Crystal	Symmetry	Theory	Remark	Result
CoZr6Si2	P-62m, no. 189	DFT (r2SCAN)	-	energy width ΔE of the hyperbolic window 0.00 eV; interband ε2 averaged over 800–2500 nm 40
IrNiTaMg	F-43m, no. 216	DFT (r2SCAN)	-	E above hull 39 meV/atom; cohesion energy 5.80 eV per atom; ρ 12.81 g/cm3; DFT+SOC formation energy -0.441 eV per atom
WFeZn2O6	P21/c, no. 14	r²SCAN+U	-	mean Bader charge on zinc atoms 1.38 e; mean Bader charge on iron atoms 1.51 e; mean Bader charge on tungsten atoms 3.21 e; mean Bader charge on oxygen atoms -1.25 e
In5Au2Zr4	P2/m, no. 10	DFT (r2SCAN)	-	mean Bader charge on zirconium atoms 1.22 e; mean Bader charge on gold atoms -1.23 e; mean Bader charge on indium atoms -0.49 e
Sc2CoGa8	P4/mmm	DFT (r2SCAN)	-	Sc 3d contribution to N(EF) in states per eV per Sc atom 0.46; Co 3d contribution to N(EF) in states per eV per Co atom 0.64; Ga 4s contribution to N(EF) in states per eV per Ga atom 0.048; Ga 4p contribution to N(EF) in states per eV per Ga atom 0.19
Pd4YGe	Pmma, no. 51	DFT (r2SCAN)	-	4d orbital population per Y atom (occupied states) 1.8; occupied Y 4d band centre relative to EF -2.65 eV; 4d orbital population per Pd atom (occupied states) 9.3; occupied Pd 4d band centre relative to EF -3.20 eV; 4s orbital population per Ge atom (occupied states) 1.4; occupied Ge 4s band centre relative to EF -9.33 eV
PtV2Ti	Ama2, no. 40	DFT (r2SCAN)	-	Ti 3d contribution to N(EF) in states per eV per Ti atom 0.44; V 3d contribution to N(EF) in states per eV per V atom 0.78; Pt 5d contribution to N(EF) in states per eV per Pt atom 0.19
In4IrLa	Cmcm, no. 63	DFT (r2SCAN)	-	K0 80 GPa
In2Mg2Se4S	P-3m1, no. 164	hybrid DFT (HSE06)	-	calculated smallest valence-to-conduction band separation at the same k-point 1.67 eV; calculated band-gap energy (incl. SOC) 1.54 eV; calculated lowest direct bandgap including spin-orbit interaction 1.54 eV
VTiAs	Pnma, no. 62	DFT (r2SCAN)	-	interband contribution to ε2 at 3 eV 15; interband contribution to ε2 at 5 eV 9.9
GaPdRhZr	I-4m2, no. 119	DFT (r2SCAN)	-	electronic density of states at the Fermi level N(EF) 0.15 per eV per atom
Al2ZnTe4	P-42m, no. 111	r²SCAN+rVV10	-	splitting of the top two valence bands 0.00 eV
Ca2InSi2	Cmmm	DFT (r2SCAN)	-	enthalpy of formation -0.50 eV per atom
TiZr3Pb4O12	Cm, no. 8	hybrid DFT (HSE06)	-	calculated band-gap energy (incl. SOC) 3.73 eV
CuAuSe4	P2/c	DFT (r2SCAN)	-	L* 70; colour parameter a* 0.00; colour coordinate b* -1; C*ab 1
Ni3Sb2S2	C2/m, no. 12	DFT (r2SCAN)	-	enthalpy of formation -0.33 eV per atom
RuCuSr2O6	I4/m, no. 87	r²SCAN+U	-	interband contribution to ε2 at 0.5 eV 3.4; interband contribution to ε2 at 0.75 eV 1.4; interband contribution to ε2 at 1 eV 0.97; interband contribution to ε2 at 1.25 eV 3.1; interband contribution to ε2 at 1.5 eV 5.0; interband contribution to ε2 at 2 eV 5.8
MgP2	Cmce, no. 64	DFT (r2SCAN)	-	me*[010] 0.18 m_e; electron effective mass along [001] 0.25 m_e; me*[100] 0.26 m_e
Mg4IrAg2	R-3m	DFT (r2SCAN)	-	unscreened plasma frequency 5.30 eV; RMS Fermi velocity 7.05 ×10⁵ m/s; ρλ 12.8 ×10⁻¹⁶ Ω m²; plasma frequency along the direction where it is lowest 4.49 eV; maximum plasma frequency 5.67 eV; ρλ product along the best axis 11.6 ×10⁻¹⁶ Ω m²
PuCeSrN3	P21/m, no. 11	DFT (r2SCAN)	-	enthalpy of formation -1.38 eV per atom
RuSrSi	P4/nmm, no. 129	DFT (r2SCAN)	-	unscreened plasma frequency 1.67 eV; RMS Fermi velocity 3.22 ×10⁵ m/s; ρλ 59.0 ×10⁻¹⁶ Ω m²; plasma frequency along the direction where it is lowest 0.78 eV; maximum plasma frequency 1.97 eV; ρλ product along the best axis 42.8 ×10⁻¹⁶ Ω m²
SnAg8Te6	Pmn21, no. 31	r²SCAN+rVV10	-	average electron effective mass 0.22 m_e
PaNaP2	R-3m, no. 166	DFT (r2SCAN)	-	calculated lowest direct bandgap including spin-orbit interaction 1.34 eV
GaTi2Hf	Cmcm, no. 63	DFT (r2SCAN)	-	C44 75.3 GPa; C55 94.8 GPa; C66 77.6 GPa
CaFr2H4	I4/mmm, no. 139	DFT (r2SCAN)	-	Ca–H nearest-neighbor distance 2.29 angstrom; Fr–H nearest-neighbor distance 3.26 angstrom
Pu(OH)2Br	P21/m	DFT (r2SCAN)	-	magnitude of ms(Pu) with SOC 4.32 Bohr magnetons
Al2Zn7Ag2	C2/m, no. 12	DFT (r2SCAN)	-	interband contribution to ε2 at 3 eV 13; interband contribution to ε2 at 5 eV 2.4
Zn3Au2PtHf3	P-62m, no. 189	DFT (r2SCAN)	metallic, and in good metals electrons carry most of the heat	Pugh's ratio B/G 3.02; longitudinal acoustic velocity 3.99 km s⁻¹; transverse sound velocity 1.91 km s⁻¹; average speed of sound 2.15 km s⁻¹; Debye characteristic temperature 246 K; minimal lattice thermal conductivity (k_min) 0.64 W m-1 K-1
VEu3O6	Cmc21, no. 36	DFT (r2SCAN)	-	V–O nearest-neighbor distance 1.73 angstrom; Eu–O nearest-neighbor distance 2.24 angstrom
Na2Cu(NO3)4	P21/c	r²SCAN+U	-	E above hull 0.0 meV/atom; ρ 2.47 g/cm3
NbCu2TlS4	Ama2, no. 40	DFT (r2SCAN)	-	density-of-states mass of conduction electrons 3.1 m_e; effective density of states at the conduction band edge at room temperature 1.4e+20 cm^-3; energy separation to the next conduction band 0.00 eV; hole mass 1.7 m_e; valence-band density-of-states effective mass 2.5 m_e; valence-band effective DOS at room temperature 9.7e+19 cm^-3
EuCs2H4	I4/mmm, no. 139	r²SCAN+rVV10	-	density-of-states mass of conduction electrons 2.6 m_e; effective density of states at the conduction band edge at room temperature 1.1e+20 cm^-3; energy difference from the first conduction band to the next with the same spin 0.00 eV; valence-band density-of-states effective mass 33 m_e; valence-band effective DOS at room temperature 4.8e+21 cm^-3; splitting between the top valence band and the next same-spin band 0.00 eV